ωB97X-D3(BJ) run on activated complex in the gas-phase protolytic reaction between SiF3CH3 and HF that yields SiF4 and CH4, S = 0 pathway finished: imaginary frequency magnitude = 966 cm^-1, Si–H distance for the extra bond between the two reactants = 1.79 Å, Si-H Mayer bond order (extra bond between the reactants) = 0.15, Hirshfeld fragment charge (first reactant) = 0.03 e
DFT-r2SCAN run on amorphous InGaZnO_x (In/Ga/Zn molar ratio 1/4/1), Ga atom (bonded to 5 O at 1.86 to 2.03 Å), defect-free, melt-quenched sample 4 (remark: such values missed their lab check; a learned potential made the glass) finished: ⁷¹Ga quadrupolar coupling constant C_Q = -11.2 MHz, asymmetry parameter of the nuclear quadrupole interaction = 0.82
rev-vdW-DF2 with spin-orbit coupling run on antiparallel bilayer of H-WTe2 on HfS2 in AbC BaB stacking, stacking sequence read from the bottom up, capital letters denote anions, lattice-matched by strain (remark: not checked against measurements; rough, as the gap is nearly or fully closed) finished: absolute K-point VBM position (referenced to the vacuum above) = -4.668 eV, layer-projected weight of the valence band maximum (VBM) on layer 1 from the bottom = 1 %, layer-projected weight of the valence band maximum (VBM) on layer 2 from the bottom = 99 %, CBM at M vs. vacuum (top surface) = -4.904 eV, fraction of the CBM state localized on layer 1 from the bottom = 99 %, fraction of the CBM state localized on layer 2 from the bottom = 1 %
HSE06-D3(BJ)//r²SCAN+rVV10 run on Ge(111) with a monolayer of H (one on each outermost Ge atom), etch step (*Ge)GeCl3 → *GeCl + GeCl2(g) (GeCl2 leaving), 1.25 nm² slab model (remark: r2SCAN+rVV10 missed its lab check on barriers) finished: Ea = 1.23 eV, reverse barrier from the adsorbed products = 0.63 eV, overall Ea (max. rise from any state to a later one, incl. desorption) = 1.28 eV
r²SCAN+rVV10 run on one Sr atom on free-standing monolayer 1H-MoTe2 with one Te vacancy in the upper face (remark: not checked against measurements; from below, a trap on the path costs more to leave; assumes that the spin changes freely) finished: Eb(top→bottom) through the sheet, referenced to the landing site = 4.66 eV, energy barrier for penetration through the sheet from below, measured from the landing site = 2.72 eV
B3LYP-D4/C-PCM with 12 explicit outer waters run on [Ru(C2O4)(OH)(H2O)3]- (solvent: water), octahedral, singlet, ligand bound by 2 carboxyl O; ligand, in any protonation state: oxalate finished: average Ru–O bond distance for coordinated carboxy groups = 2.091 Å, average Ru–OH bond length = 2.111 Å, d_avg(Ru–OH₂) = 2.175 Å, number of H-bonds donated to outer-shell waters = 7, total number of HBs accepted from the outer solvating waters = 9
RPBE//r²SCAN+rVV10 run on amorphous Al2O3 surface bearing 7.2 OH per square nanometre, etch step *Al + *OH + HBr(g) → *Al-Br + H2O(g) (HBr turning OH into H2O), A = 1.11 nm² per surface cell (remark: not checked against measurements; a higher saddle may lie on the way; a lower path may exist; one patch of a glass that a learned potential made; other bonds change too; the saddle covers only a later part of the step; the surface is metastable, as it has a lower form) finished: activation barrier relative to the adsorbed state = 0.14 eV
DFT-r2SCAN run on ZnO in the P63mc structure containing 5.9×10²⁰ arsenic impurities per cubic centimeter on 1.39% of the zinc lattice positions, periodic array of neutral dopants, at the undoped r2SCAN lattice, a competing form, site symmetry 3m (remark: not checked against measurements) finished: energy relative to the preferred form with site symmetry m = 0.22 eV, mean nearest-neighbour distance of arsenic = 1.998 Å, shortest As nearest-neighbor distance = 1.867 Å, longest As nearest-neighbor bond length = 2.041 Å, distance of As from the ideal lattice position = 0.17 Å
LAK on r²SCAN geometries run on amorphous InGaZnO_x (In/Ga/Zn molar ratio 2/3/1), In atom (bonded to 4 O and 1 H; to 5 O without the defect; 1.96 Å from the defect) at interstitial H (charge -1; as H on metal; nearest metals Ga at 1.6 Å, In at 2.0 Å, Zn at 3.0 Å, Ga at 3.1 Å and In at 3.5 Å) (remark: such values missed their lab check, which had only other elements; a learned potential made the glass; usually not the lowest form at this charge; includes a lasting rearrangement of the glass) finished: C_Q(¹¹⁵In) = 249 MHz
DFT-r2SCAN run on a-InGaZnO4 (cooling rate 3 K/ps), Ga atom (bonded to 4 O; 3.40 Å from the defect) at an O vacancy holding one H (charge -1; as H on metal; the missing O was bonded to 1 In, 1 Ga and 2 Zn; nearest metals Zn at 1.3 Å, Ga at 1.9 Å, Zn at 1.9 Å, In at 2.6 Å and Ga at 3.2 Å) (remark: not checked against measurements; a learned potential made the glass; it may ionize in a larger cell; metals trap two of the electrons, and in HSE06 such forms are almost never as stable as charge +1; without the cell's charged background, about 0.2 eV higher per unit of positive charge; with the core hole its sign may differ) finished: initial-state chemical shift of the Ga 1s binding energy from its mean in the defect-free film = -0.20 eV, Ga 1s binding energy shift in the initial-state approximation, relative to the same atom without the defect = -0.01 eV
harmonic transition-state theory on optB88-vdW//rev-vdW-DF2 run on (CH3)2NNH2(ads) → N(CH3)2(ads) + NH2(ads) on Ru(0001) at a p-cymene precoverage of 0.6 nm⁻², 1.59 nm² cell, cymene: p-cymene (remark: the same calculation in rev-vdW-DF2 missed its lab check on clean surfaces' barriers; may be too fast, as any rise to the separated fragments isn't counted) finished: log10 k_fwd (s⁻¹) at 200 °C = 11.0, log10 k_fwd (s⁻¹) at 300 °C = 11.4, log10 k_fwd (s⁻¹) at 400 °C = 11.7
r²SCAN+rVV10//rev-vdW-DF2 run on the reaction Si2Cl6* → 2 SiCl3* on Si-terminated NbSi2(10-12) precovered with 3.3 N(CH3)2 per nm², 1.53 nm² cell (remark: the same calculation in rev-vdW-DF2 missed its lab check on clean surfaces' barriers; the surface itself rearranges; the layer rearranges into a higher form than its reference, and a lower one may exist; the search may have missed a lower arrangement of the layer; a lower path, on which other bonds change too, may exist; only an estimate, as no saddle converged) finished: Ea,app (from the gas-phase reactant) = 1.29 eV
DFT-HSE06 run on bixbyite diindium trioxide in Ia-3, cubic, Al–Zn complex (AlIn–ZnIn), charge 0, spin 1/2, on the In site with 6 O at a mean 2.18 Å and the In site with 6 O at a mean 2.19 Å, about C1 symmetry, nucleus: In with 6 O at 2.12 to 2.24 Å, 2.24 Å from the atom with the most spin (remark: a lower, rearranged state exists; the isotropic part lacks core polarization) finished: ¹¹⁵In HFC tensor principal value closest to zero = -93.1 MHz, intermediate-magnitude principal value of the ¹¹⁵In hyperfine tensor = -94.1 MHz, largest-magnitude principal component of the indium-115 hyperfine interaction = -101 MHz
PBEsol on rescaled r²SCAN geometries run on Re (rhenium) in P6_3/mmc, hexagonal, isolated [2-1-10] nanowire with a diameter of 0.64 nm, made, 6 atoms/cell (remark: not checked against measurements) finished: energy per atom relative to the bulk crystal at 0 K = 2.160 eV/atom, energy relative to bulk, normalised to the nominal surface area (T = 0 K) = 3.78 J/m2
r²SCAN+rVV10 run on silicon-rich hydrogenated amorphous silicon nitride (SiN:H) with 13% H (modelled as Si52N56H16), one He atom, at one cell's bottleneck, in a ring of 9 Si and 5 N atoms, centred 1.33 Å from the nearest atom of the undisturbed glass, closest contact He to H 1.87 Å (remark: the glass is a bond-switching model) finished: diffusion jump length λ = 4.5 Å, largest net host-atom displacement for the hop across the barrier = 0.4 Å, single-hop migration barrier from the shallower site (coarser settings) = 0.66 eV, activation energy for that single hop out of the deeper well (coarser computational settings) = 0.84 eV
LAK on r²SCAN geometries run on GaN (space group P63mc) doped with 1.2×10²¹ cm⁻³ Pb (2.78% of the Ga sublattice), periodic dopants in the neutral charge state, lattice vectors of the r2SCAN-relaxed undoped host, spin-orbit effects omitted (remark: not checked against measurements) finished: computed ⟨E⟩ − Ev of the majority-spin impurity band in the bandgap = 2.08 eV, computed lower edge of the majority-spin in-gap impurity band relative to the VBM = 1.72 eV, computed in-gap IB maximum, E_max − Ev (majority spin) = 2.15 eV, occupation of the spin-up (majority) impurity band in the bandgap = 100 %, fraction of the majority-spin in-gap impurity band localized on Pb = 32 %, contribution from the neighbours of Pb to the impurity band in the band gap (majority spin) = 53 %
DFT-r2SCAN run on P-4m2 InAlP2 doped with 1.4×10^21 cm^-3 Ge on P sites (6.25% substitution), periodically doped ordered alloy, neutral impurities, r2SCAN cell parameters from before doping, excluding SOC (remark: not checked against measurements) finished: shift of the valence band maximum on doping, referenced to the host atomic cores = 0.331 eV, spectral weight retained by the valence band edge = 74 %, Ge character of the VBM = 17 %, exchange splitting of the valence band maximum (minority minus majority spin) = 0.051 eV, EC(doped) − EC(undoped) with the host cores aligned = 0.065 eV, spectral weight PKm(k) of the conduction band edge state = 99 %
DFT-PBEsol run on perovskite BaZrO3 with 2 substitutional Ga_Zr and 1 V_O in 8 formula units, energetically lowest arrangement found, zero-stress geometry, Amm2, pseudocubic a ≤ b ≤ c (a shortest, c longest) (remark: the same calculation in r2SCAN+rVV10 missed its lab check) finished: soft-mode wavenumber along a = 122 cm^-1, soft-mode wavenumber along b = 122 cm^-1, c-axis soft-mode frequency = 106 cm^-1, soft-mode fraction of the ionic dielectric constant along a = 0.14, soft-mode dielectric strength normalised to the sum over all polar phonons (E ∥ b) = 0.14, relative contribution of the soft mode to the lattice dielectric constant along c = 0.53
RPBE//rev-vdW-DF2 run on CHCHO adsorbed on the Rh(100) surface (remark: the same calculation in rev-vdW-DF2 missed its lab check) finished: formation energy taking CH4(g), H2O(g) and H2(g) as reference states = 2.93 eV
TASK on r²SCAN+rVV10 geometries run on ferroelectric Pca2_1 Hf0.5Zr0.5O2(001) film sandwiched between Ti-terminated TiN(111) electrodes under short-circuit conditions, 8 cation planes thick, ordered alloy, rock-salt TiN strained to fit the film, abrupt single-domain model, polarization counted from cubic fluorite, with 1/2 O added and 1/2 H added for each outermost cation at its top interface, polarized away from the top interface (remark: not checked against measurements; the film became distorted at an interface; the reference film became distorted at an interface) finished: shift in the top-electrode electron injection barrier, referenced to the stoichiometric interface = -0.17 eV
r²SCAN with a full core hole run on amorphous InGaZnO_x (In/Ga/Zn molar ratio 3/1/2), O atom (neighbours Ga at 1.88 Å (which has 4 O), In at 2.08 Å (5 O), Zn at 2.16 Å (4 O), In at 2.28 Å (6 O); 2.06 Å from the defect) at an O vacancy (charge +2; the missing O was bonded to 1 In, 1 Ga and 1 Zn; nearest metals Zn at 1.8 Å, Ga at 2.0 Å, In at 2.6 Å, In at 3.3 Å and In at 3.4 Å), spectrum broadened by 1 eV, photon energies calibrated using the experimental ZnO peak (remark: not checked against measurements; a learned potential made the glass; the structure isn't a minimum in HSE06) finished: O K-edge XANES peak height (absolute cross section, peak 1 of 3) = 1.08 Mb, O K-edge XAS peak cross-section (peak 2 of 3) = 0.66 Mb, σ_peak (O K-edge XAS, peak 3 of 3) = 0.79 Mb
PBEsol on r²SCAN geometries run on ScAl in Pm-3m, Sn migration by the vacancy mechanism, on Al's site, paired with a vacancy of Al (remark: not checked against measurements) finished: Eb(solute–vacancy), with Eb > 0 for attraction = 0.18 eV
DFT-r2SCAN run on a-GaZnO (Ga:Zn = 5:1), O atom (bonded to 2 Ga and 1 Zn; 3.98 Å from the defect) at interstitial H (charge -1; as H on metal; nearest metals Zn at 1.7 Å, Ga at 1.7 Å, Zn at 2.5 Å, Ga at 2.9 Å and Ga at 3.1 Å) (remark: such values missed their lab check; a learned potential made the glass; usually not the lowest form at this charge) finished: ¹⁷O quadrupolar coupling constant C_Q = 6.12 MHz, asymmetry parameter of the nuclear quadrupole interaction = 0.71
DFT-r2SCAN run on near-interface H interstitial in the o-HfO2(100)/a-SiO2 stack, 4.0 Å deep on the o-HfO2 side of interface 2, +1 charge state bonded to 1 O, -1 charge state bonded to 3 Hf (remark: one site in one model; the same calculation in HSE06 missed its lab check) finished: Et − EV (+1/-1, o-HfO2) = 3.17 eV
r²SCAN+rVV10 run on initially clean Ag(111) after adsorption of 10.4 N atoms per nm², reaction 1/2 N2(g) → N(surface), A = 0.86 nm² per surface cell (remark: this method missed its lab check; a rebuilt layer, which a real surface needn't reach) finished: coverage-averaged reaction energy, 0 → this coverage = 2.48 eV, coverage-averaged reaction energy, 7.0 nm⁻² → this coverage = 2.57 eV
r²SCAN molecular dynamics run on clean TiN(100) surface, one impact of a neutral 15 eV Ar atom, along the surface normal, targeted 0.1 Å off the highest Ti atom, path 0.10 Å from Ti (0.2 Å deep) and 0.10 Å from N (2.2 Å deep), 0 K slab, depth zero at the host's highest atom, positive downward (remark: one trajectory, not a mean) finished: net potential-energy increase ΔEp after 59.7 fs = 9.63 eV, net potential-energy increase ΔEp after 79.3 fs = 6.00 eV, net potential-energy increase ΔEp after 99 fs = 5.56 eV, net potential-energy increase ΔEp after 115.8 fs = 5.98 eV, net potential-energy increase ΔEp after 132.6 fs = 6.25 eV, net potential-energy increase ΔEp after 152.3 fs = 6.03 eV
rev-vdW-DF2 run on SiH3SiHSiH3 adsorbed on Si-terminated C54-TiSi2(111) precovered with 3.9 (Cp) per nm², lateral cell area: 1.82 nm² (remark: this method missed its lab check on clean surfaces; the layer rearranges into a higher form than its reference, and a lower one may exist; the layer has a lower arrangement that the search missed) finished: ΔEf [SiH4(g)/H2(g) reference] = 0.69 eV
RPBE//rev-vdW-DF2 run on reaction Ni(CH2CHCH2)(Cp)* → Ni(Cp)* + CH2CHCH2* on Ni-terminated δ-Ni2Si(100) (axes b < a < c) precovered with 1.9 CH2CHCH2 per nm², lateral cell area: 1.05 nm² (remark: the layer rearranges into a higher form than its reference, and a lower one may exist; an adsorbate's ring lies on the surface, and has nearly left its metal; no saddle was found on the path; the reactant is unbound in this method, so this means little) finished: proposed-path barrier height above the adsorbed initial state = 0.35 eV
detailed balance with unit sticking on r²SCAN+rVV10//rev-vdW-DF2 run on NO adsorbed on Ir(100) (remark: the same calculation in rev-vdW-DF2 missed its lab check on binding energies) finished: lg(k_des/s⁻¹) at T = 200 °C = -10.9, lg(k_des/s⁻¹) at T = 300 °C = -6.2, lg(k_des/s⁻¹) at T = 400 °C = -2.8
ωB97X-D3(BJ) run on reactant complex of the gas-phase abstraction Mo(PhEt)2 + CH3 → Mo(cyclo[C(CH2CH2)CHCHCHCHCH])(PhEt) + CH4, doublet; PhEt: ethylbenzene finished: C-H bond length (bond that breaks during the reaction) = 1.10 Å, Mayer bond order (MBO) of the C–H bond cleaved during the reaction = 0.97, C-H bond distance (bond that forms during the reaction) = 8.10 Å, Mayer bond order for the carbon–hydrogen bond established in the course of the reaction = 0.00
LAK ΔSCF on r²SCAN geometries run on amorphous InGaZnO_x (In/Ga/Zn molar ratio 1/1/2), O atom (neighbours Zn at 1.91 Å (which has 4 O), Zn at 2.05 Å (5 O), In at 2.16 Å (5 O), In at 2.42 Å (5 O); 2.99 Å from the defect) at an O vacancy holding two H (charge 0; as two H on metals; the missing O was bonded to 2 In and 2 Zn; nearest metals Zn at 1.8 Å, In at 2.2 Å, In at 2.4 Å, Zn at 2.6 Å and Ga at 3.3 Å) (remark: not checked against measurements; a learned potential made the glass) finished: core-electron binding energy shift ΔCEBE of O 1s from the O mean in the defect-free film = -0.67 eV
PBEsol on r²SCAN geometries run on Cl-substituted a-HfO2 that started with 6.7 OH per nm², with 6.7 Cl per nm² replacing OH, recoil ejection of HfCl from the surface, HfCl with its bridging ligands kicked collectively along the outward normal, 3 Hf–O + 3 Hf–Cl + 1 Cl–Hf bonds to the surface, Hf depth 3.66 Å below the top atom, cell area 1.19 nm², 0 K (remark: not checked against measurements; a learned potential made the glass) finished: unrelaxed removal energy of neutral HfCl (all atoms fixed) = 18.96 eV